crystal & space group & case & theory & remark & result \\
\hline
Co5 Fe2 & C2/m & - & SOGGA & - & DOS within ~0.4 eV of EF 1.311 states/eV per atom; spin polarization around the Fermi energy -28.34 %; largest local magnetic moment (spin contribution) 1.883 Bohr magnetons \\
Ge1 P3 Se4 Y8 & R-3m & S_P center, 1 out of 6 & r²SCAN & - & DOS within ~0.4 eV of EF 0.311 states/eV per atom \\
B1 Pt2 & P63/mmc & - & GGA-PBEsol & - & lattice parameter a 2.898 Å; lattice parameter c 10.35 Å; calculated density 17.69 g/cm^3; ⟨dNN⟩ 2.177 Å; smallest interatomic separation 2.177 Å \\
In4P3Sb & R3m & neutral P vacancy (site 3 of 3), 32-atom cell & HSE & doubtful & net spin magnetisation per cell 0.250 Bohr magnetons; largest local magnetic moment (spin contribution) 0.034 Bohr magnetons \\
Ba1 Bi5 & Immm & (1 0 0) face, film 10.1 angstroms in thickness & SCAN+rVV10 & - & work function Φ 3.71 eV \\
Ge1 Li1 Lu1 Ni1 & F-43m & (1 1 0) face, film 4.3 angstroms in thickness & GGA-PBEsol & - & work function Φ 3.26 eV \\
Cu2 Ga1 Ni3 & Cmmm & (1 0 0) face, film 11.0 angstroms in thickness & HSE & - & work function Φ 4.67 eV \\
Pt5SnSb & P4/mmm & Pb substituting for Sb, 1 in 4 & HSE & doubtful: it includes the strain energy of another functional's geometry & ΔE_sub 0.85 eV \\